First-principles data

rhombohedral Pb3Ge5 in R3m; vdW-DF-C09; energy of formation 0.21 eV per atom
rhombohedral LaCsTe2 in R-3m; GGA-PBEsol; energy of formation -1.46 eV per atom
triclinic As5P3 in P1; HSE06+D3(BJ) (remark: doubtful: it includes the strain energy of another functional's geometry); energy of formation 0.08 eV per atom
tetragonal Li4Pt2Ba in I4/mmm; vdW-DF-cx; energy of formation -0.31 eV per atom
rhombohedral PbCdTe2 in R3m; r²SCAN; energy of formation -0.41 eV per atom
tetragonal AlAuSe2 in P-4m2; RPA@r2SCAN; energy of formation -0.38 eV per atom
orthorhombic ZnIrSr in Imma; HSE (remark: doubtful: it includes the strain energy of another functional's geometry); energy of formation -0.25 eV per atom
tetragonal divanadium hydride in I4_1/amd; GGA-PBEsol; energy of formation -0.20 eV per atom
rhombohedral Al3GaInN5 in R3m; LDA; energy of formation -1.18 eV per atom
rhombohedral In2SnS2Te2 in R3m; r²SCAN (remark: doubtful: it includes the strain energy of another functional's geometry); energy of formation -0.45 eV per atom
ZnIn4As4S in R3m; r²SCAN; energy of formation -0.45 eV per atom
cubic Ag5Ba in F-43m; HSE; energy of formation -0.11 eV per atom
kesterite ZnAg2GeSe4; r²SCAN; energy of formation -0.40 eV per atom
trigonal TaZr2C3 in P-3m1; MS0; energy of formation -0.79 eV per atom
tetragonal SnPt2Sc in P4/mmm; GGA-PBEsol; energy of formation -0.85 eV per atom
orthorhombic Ga3InPSbAs2 in Pmm2; GGA-PBEsol; energy of formation -0.24 eV per atom
monoclinic Zn2CdSe3 in Cc; PET-MAD-S 1.6 (machine-learned potential); energy of formation -0.83 eV per atom
tetragonal PdMoTiHf in P4mm; GGA-PBEsol; energy of formation -0.43 eV per atom
tetragonal Sr2KNSe in P4/mmm; PET-OMAD-S (machine-learned potential); energy of formation -0.85 eV per atom
monoclinic GaAl3N2AsP in Cm; RPA@r2SCAN; energy of formation -0.67 eV per atom
orthorhombic ordered HfSi0.5Ge0.5 in Pmn2_1; SCAN+rVV10; energy of formation -0.78 eV per atom
orthorhombic AlCd2AsN4 in Pmn2_1; GGA-PBEsol; energy of formation -0.17 eV per atom
AlGaNP in P1; r2SCAN+D3(BJ); energy of formation -0.58 eV per atom
orthorhombic Ti2HfGeO8 in Immm; GGA-PBEsol; energy of formation -2.83 eV per atom